When the LaAuGe(0001) surface (space group P63mc) (outermost layer Au, subsurface Ge and, on the other side, outermost layer La, subsurface Ge) is calculated with r2SCAN, the mean E_surf is 1.46 J m-2 and the mean surface stress (f_xx + f_yy)/2 (tension positive) is 1.1 N/m. When the Ba3MnSn2O9(0001) surface (space group P-3m1) (outermost layer BaO3, subsurface Mn and, on the other side, outermost layer Sn, subsurface BaO3) is calculated with r²SCAN+U, the mean E_surf is 1.65 J m-2, the height of occupied surface states above the valence-band maximum (VBM) is 0.19 eV, the offset of the empty surface band minimum below the bulk CBM is 0.27 eV and the mean surface stress (f_xx + f_yy)/2 (tension positive) is -0.4 N/m. We ran r2SCAN on the Ca4MgAu(100) surface (space group F-43m) (outermost layer 2 Mg, subsurface Ca and, on the other side, outermost layer 2 Au, subsurface 2 Ca) and found that its mean E_surf is 0.64 J m-2 and its mean surface stress (f_xx + f_yy)/2 (tension positive) is 0.0 N/m. We ran r2SCAN on the NdNi2In(100) surface (space group Pmma) (outermost layer NdNiIn, subsurface Ni and, on the other side, outermost layer Ni, subsurface NdNiIn) and found that its mean E_surf is 1.39 J m-2 and its mean surface stress (f_xx + f_yy)/2 (tension positive) is 1.0 N/m. When the Tm2NiSn6(001) surface (space group Cmmm) (outermost layer NiSn4, subsurface Tm2Sn2 and, on the other side, outermost layer Tm2Sn2, subsurface NiSn4) is calculated with r2SCAN, the mean E_surf is 1.07 J m-2 and the mean surface stress (f_xx + f_yy)/2 (tension positive) is 1.2 N/m. We ran r2SCAN on the Mn3V(PO4)6(10-11) surface (space group R3) (outermost layer O (out of PO), subsurface Mn, P (out of PO) and O and, on the other side, outermost layer O (out of PO), subsurface O, P (out of PO) and 2 O) (remark: The work function lies outside the usual range, so it may be wrong) and found that its mean E_surf is 1.17 J m-2 and its mean surface stress (f_xx + f_yy)/2 (tension positive) is -0.3 N/m. When the YMgCuP2(10-12) surface (space group P3m1) (outermost layer P, subsurface YCu and, on the other side, outermost layer P, subsurface Mg) is calculated with r2SCAN, the mean E_surf is 0.83 J m-2 and the mean surface stress (f_xx + f_yy)/2 (tension positive) is 0.6 N/m. We ran r2SCAN on the Sr5Ta5O17(110) surface (space group Pnnm) (outermost layer O, subsurface O, O (out of SrO), O, Ta2O2 and 2 Sr and, on the other side, outermost layer O, subsurface O, O, Sr (out of SrO), O, Sr, TaO, TaO2 and SrO) and found that its mean E_surf is 1.46 J m-2 and its mean surface stress (f_xx + f_yy)/2 (tension positive) is 1.2 N/m. We ran r2SCAN on the TiFe6Al6(101) surface (space group Immm) (outermost layer 2 Al, subsurface 4 Fe and, on the other side, outermost layer TiFe2Al2, subsurface 2 Al) and found that its mean E_surf is 2.14 J m-2 and its mean surface stress (f_xx + f_yy)/2 (tension positive) is 0.3 N/m. When the Mg3Sn2O7(110) surface (space group Cmc21) (outermost layer O, subsurface Mg and, on the other side, outermost layer O, subsurface Sn, O and MgO) is calculated with r2SCAN, the mean E_surf is 1.63 J m-2, the height of occupied surface states above the valence-band maximum (VBM) is 1.13 eV, the offset of the empty surface band minimum below the bulk CBM is 0.25 eV and the mean surface stress (f_xx + f_yy)/2 (tension positive) is 0.3 N/m. We ran r²SCAN+rVV10 on the (001) surface of PbSnTe2 (space group P4/mmm) (ending in SnTe over PbTe and, on the other side, ending in PbTe over SnTe) and found that its mean E_surf is 0.33 J m-2 and its mean surface stress (f_xx + f_yy)/2 (tension positive) is 0.0 N/m. When the Ge2Sb2S5(01-13) surface (space group P-3m1) (outermost layer S, subsurface Ge2Sb2S and, on the other side, outermost layer S, subsurface S) is calculated with r²SCAN+rVV10, the mean E_surf is 0.22 J m-2 and the mean surface stress (f_xx + f_yy)/2 (tension positive) is 0.9 N/m. We ran r2SCAN on the TmCo4B(10-10) surface (space group P6/mmm) (outermost layer CoB, subsurface 4 Co and, on the other side, outermost layer Tm2Co2, subsurface CoB) and found that its mean E_surf is 2.22 J m-2 and its mean surface stress (f_xx + f_yy)/2 (tension positive) is 1.8 N/m. We ran r2SCAN on the Sr4Pd5P5(001) surface (space group Cmcm) (outermost layer Sr4Pd, subsurface Pd4P5 and, on the other side, outermost layer Pd4P5, subsurface Sr4Pd) and found that its mean E_surf is 1.31 J m-2 and its mean surface stress (f_xx + f_yy)/2 (tension positive) is 0.7 N/m. We ran r2SCAN on the Ba2MnZn2As2O2(101) surface (space group I4/mmm) (outermost layer MnO, subsurface As and, on the other side, outermost layer As, subsurface Zn) and found that its mean E_surf is 0.80 J m-2 and its mean surface stress (f_xx + f_yy)/2 (tension positive) is 1.1 N/m. When the SrCu2GeSi(101) surface (space group I4mm) (outermost layer a half layer of Sr, subsurface Cu and Ge and, on the other side, outermost layer a half layer of Sr, subsurface Cu and Si) is calculated with r2SCAN, the mean E_surf is 1.10 J m-2 and the mean surface stress (f_xx + f_yy)/2 (tension positive) is 1.1 N/m.